tetragonal spinel CuFe2O4 / r²SCAN+U / bulk modulus: 172 GPa
Nb3V2Mn7 (R3m), u: 5.0, double counting: fixed, bands: r2scan, kelvin: 600 / r²SCAN+DMFT at 600 K with U = 5 eV and a fixed double counting, paramagnetic / paramagnet's gap by DMFT: 0.0 eV / mass enhancement by DMFT: 1.48 / electronic heat capacity coefficient γ by DMFT, per formula unit: 66.7 mJ/(mol K²) / paramagnet's largest lasting local moment along one axis by DMFT: 0.60 μB / largest instantaneous local moment along one axis by DMFT: 2.09 μB
(210) CsInCl3 surface (Fm-3m) / r²SCAN (remark: perhaps lowered by a distortion) / surface energy: 0.16 J/m2
CsRb3CaCr3Br6Cl6 (P1) / r²SCAN+rVV10 / shear modulus: 10 GPa / Young's modulus: 26 GPa
MoC2 (P321) / r²SCAN / formation energy: 0.12 eV/atom
CeTiO4 (C2/c) / r²SCAN / shear modulus: 68.3 GPa / Young's modulus: 181 GPa
La2FeS4 (P2/c) / r²SCAN+rVV10 / largest atomic moment: 3.27 μB / magnetisation: 0.00 T / lead of parallel spins over the best other order: -1 meV per magnetic atom
AlCO4 (P-3) / r²SCAN+rVV10 (remark: the magnetic order is undecided) / largest atomic moment: 0.57 μB / magnetisation: 0.07 T / lead of parallel spins over the best other order: 0.0 meV per magnetic atom
orthorhombic SrPbO3 (Pnma) / DD-r²SCANH with spin-orbit coupling / excess of the least direct gap over the band gap by DD-r2SCANH: 0.00 eV
Zn2GaAsN4 (I-42m) / r²SCAN / formation energy: -0.23 eV/atom
LiCoO2 (Fd-3m) / r²SCAN+U / density: 5.13 g/cm³ / energy above competing phases: -56 meV/atom [measured: LiCoO2 (α-NaFeO2 type, R-3m): density = 5.06 g/cm³ (theoretical density of the crystal)]
TlPb3O3F (Pm) / r²SCAN+rVV10 / density: 9.41 g/cm³ / cohesive energy: 3.98 eV/atom
Pt3Se2 (P-62m) / r²SCAN+rVV10 / density: 13.17 g/cm³ / energy above competing phases: 265 meV/atom / cohesive energy: 4.82 eV/atom / states at Fermi level: 0.44 per eV per atom
SrZnNiO3 (C2/m) / r²SCAN+U / density: 5.93 g/cm³ / energy above competing phases: 60 meV/atom
ZnSnWSe5 (P21/c) / a learned potential, on a structure that the potential relaxed and DFT didn't / volume by a learned potential, on a structure that it relaxed and DFT didn't: 28.70 Å³ per atom / formation energy by a learned potential, on a structure that it relaxed and DFT didn't: -0.305 eV per atom / energy above rivals by a learned potential, on a structure that it relaxed and DFT didn't: 325 meV per atom
Sn4As2Se (Cmcm) / r²SCAN+rVV10 / density: 6.52 g/cm³ / energy above competing phases: 34 meV/atom / cohesive energy: 3.40 eV/atom / states at Fermi level: 0.21 per eV per atom
Mg2PdPt (P4/mmm) / r²SCAN / density: 9.35 g/cm³ / energy above competing phases: 11 meV/atom / cohesive energy: 4.12 eV/atom / states at Fermi level: 0.21 per eV per atom
SbSe3 (C2) / r²SCAN+rVV10 / volume: 30.5 Å³/atom
(301) RuOs2O6 surface (Pnnm) / r²SCAN / work function: 5.07 eV
DyAl2PBr6 (P-1) / r²SCAN+rVV10 (remark: 4f moments left out) / magnetic moment: 0.00 μB/atom
K3Tl2Sn4 (Immm) / r²SCAN / formation energy: -0.22 eV/atom
Ba3RhSe5 (P63/mcm) / r²SCAN / magnetic moment: 0.00 μB/atom
Fe2TiO5 (C2/m) / r²SCAN+U / density: 3.96 g/cm³ [measured: Fe2TiO5 (pseudobrookite, Cmcm): density = 4.39 g/cm³ (mineral specific gravity)]
(111) RuGe2 surface (C2/m) / r²SCAN / work function: 4.69 eV
(0001) Li3In3Bi2 surface (R-3m) / r²SCAN / surface energy: 0.28 J/m2
VWNi2 (P21/m) / r²SCAN / density: 11.71 g/cm³ / energy above competing phases: 57 meV/atom / cohesive energy: 5.61 eV/atom / states at Fermi level: 0.60 per eV per atom
FeInIrS5 (P2/m) / HSE06+D3 / magnetic moment: 0.00 μB/atom
FeRh2H (Immm) / r²SCAN / shear modulus: 69 GPa / Young's modulus: 185 GPa
FeF4 (P21212) / r²SCAN / shear modulus: 16 GPa / Young's modulus: 40 GPa
VCrB2 (P21/m) / r²SCAN / bulk modulus: 303 GPa
BiRuO4 (Pna21) / r²SCAN / shear modulus: 65 GPa / Young's modulus: 161 GPa
MgB7 (Amm2) / r²SCAN / bulk modulus: 178 GPa